{"compound": "CoAs", "space_group": "Pnma", "method": "DFT-PBEsol", "DOS within ~0.4 eV of EF [states/eV per atom]": 0.560}
{"compound": "Ba5Si3", "space_group": "P4/ncc", "system": "As-on-Si substitution (next to 1 Si), 1 in 12", "method": "MACE-MPA-0 (machine-learned potential)", "ΔE_sub [eV]": -1.32}
{"compound": "MgZnTe2", "space_group": "R3m", "system": "neutral Te-on-Zn antisite defect (site 2 of 2), 32-atom cell, from the pure elements", "method": "PBE+D3(BJ)", "remark": "doubtful: it includes the strain energy of another functional's geometry", "ΔEf [eV]": 2.27}
{"compound": "MgCeLuGe2", "space_group": "Cmmm", "system": "Si-on-Ge substitution (next to 4 Ce, 1 Ge, 2 Lu and 2 Mg), 12.5% Si", "method": "DFT-PBEsol", "remark": "doubtful", "DOS within ~0.4 eV of EF [states/eV per atom]": 1.282, "spin polarisation in the vicinity of the Fermi level [%]": 40.43}